Calculations on rhombohedral La4Zn3Ga [R-3m, rhombohedral] with PET-OMAD-S (machine-learned potential) (remark: without LO-TO splitting) yield a highest-frequency Γ mode without LO–TO splitting of 128 cm⁻¹.
With PBEsol, we obtain for Ti2Ge [P63/mmc] (on the lattice of Ti2Sn) (remark: without LO-TO splitting) a highest-frequency Γ mode without LO–TO splitting of 250 cm⁻¹.
With SOGGA, we obtain for BaNb2O6 [C2/m] (remark: without LO-TO splitting) a highest-frequency Γ mode without LO–TO splitting of 840 cm⁻¹.
Calculations on SrCoSi [P4/nmm] with HSE06 (remark: without LO-TO splitting) yield a highest-frequency Γ mode without LO–TO splitting of 406 cm⁻¹.